With r²SCAN, we obtain for V_Ga⁰ (next to 2 Ga, 2 Hf and 5 Zr) in Hf-Zr-Ga compound HfZrGa2 (C2, monoclinic) (32 atoms/cell) an average outward relaxation of the first-neighbor shell around the defect of -0.026 Å and a largest displacement magnitude among host-lattice atoms of 0.064 Å.
With r²SCAN, we obtain for Mn_Zr⁰ in Zr-Nb-Mn compound ZrNbMn4 (F-43m, cubic) (24 atoms/cell) an average outward relaxation of the first-neighbor shell around the defect of -0.062 Å and a largest displacement magnitude among host-lattice atoms of 0.078 Å.
Calculations on a neutral Nb vacancy (site 4 of 5) in Nb12Pd3In (Pmmm) (32-atom cell) with r²SCAN yield an average outward relaxation of the first-neighbor shell around the defect of -0.021 Å and a largest displacement magnitude among host-lattice atoms of 0.134 Å.
With GGA-PBEsol, we obtain for Cu_Au⁰ in Au-Cu-Sn compound AuCuSn3 (P-1, triclinic) (30 atoms/cell) an average outward relaxation of the first-neighbor shell around the defect of -0.086 Å and a largest displacement magnitude among host-lattice atoms of 0.220 Å.
Calculations on Y_Cu⁰ in Y-Ni-Cu compound YNiCu (Pmma, orthorhombic) (24 atoms/cell) with GGA-PBEsol yield an average outward relaxation of the first-neighbor shell around the defect of 0.149 Å and a largest displacement magnitude among host-lattice atoms of 0.421 Å.
Calculations on V_K⁰ in Cs-K-In-Pb compound CsKIn2Pb2 (P4mm, tetragonal) (24 atoms/cell) with r²SCAN yield an average outward relaxation of the first-neighbor shell around the defect of -0.053 Å and a largest displacement magnitude among host-lattice atoms of 0.092 Å.
Calculations on a neutral Y vacancy (next to 3 As, 2 Bi and 1 Se) in Y4BiAs2Se (P2/m) (32-atom cell) with r²SCAN yield an average outward relaxation of the first-neighbor shell around the defect of -0.030 Å and a largest displacement magnitude among host-lattice atoms of 0.192 Å.
Calculations on V_Zn⁰ (site 2 of 4) in magnesium zinc oxide MgZn7O8 (C2, monoclinic) (32 atoms/cell) with r²SCAN yield an average outward relaxation of the first-neighbor shell around the defect of 0.203 Å and a largest displacement magnitude among host-lattice atoms of 0.234 Å.
With r²SCAN, we obtain for Rh_Ir⁰ (site 2 of 3) in Ir-Rh-Al compound Ir5RhAl6 (Cmmm, orthorhombic) (36 atoms/cell) an average outward relaxation of the first-neighbor shell around the defect of -0.008 Å and a largest displacement magnitude among host-lattice atoms of 0.010 Å.
Calculations on a neutral Nb vacancy (site 2 of 2) in HfTa3Nb2N6 (P3m1) (48-atom cell) with r²SCAN yield an average outward relaxation of the first-neighbor shell around the defect of 0.044 Å and a largest displacement magnitude among host-lattice atoms of 0.083 Å.
Calculations on Au_Pt⁰ in Pt-Pd-Au compound Pt2PdAu9 (P4/mmm, tetragonal) (24 atoms/cell) with r²SCAN yield an average outward relaxation of the first-neighbor shell around the defect of 0.015 Å and a largest displacement magnitude among host-lattice atoms of 0.028 Å.
Calculations on a neutral Cl vacancy in RbMnCl2Br (I4/mcm) (30-atom cell) with GGA-PBEsol yield an average outward relaxation of the first-neighbor shell around the defect of 0.276 Å and a largest displacement magnitude among host-lattice atoms of 0.570 Å.
With r²SCAN, we obtain for a neutral Cr vacancy (6-fold site) in CuCr5Se8 (I-4m2) (28-atom cell) an average outward relaxation of the first-neighbor shell around the defect of 0.075 Å and a largest displacement magnitude among host-lattice atoms of 0.094 Å.
With r²SCAN, we obtain for a neutral Be vacancy in BeCd3S2Te2 (R3m) (32-atom cell) (remark: doubtful: the result may have an error that comes from the set-up or the analysis) an average outward relaxation of the first-neighbor shell around the defect of -0.134 Å.
With r²SCAN, we obtain for Se_Te⁰ in Zn4Se3Te (I-42m, tetragonal) (32 atoms/cell) an average outward relaxation of the first-neighbor shell around the defect of -0.124 Å and a largest displacement magnitude among host-lattice atoms of 0.124 Å.
Calculations on Mg_Au⁰ in Ba-Mg-Au-Ag compound BaMgAuAg (R3m, rhombohedral) (32 atoms/cell) with r²SCAN yield an average outward relaxation of the first-neighbor shell around the defect of 0.049 Å and a largest displacement magnitude among host-lattice atoms of 0.127 Å.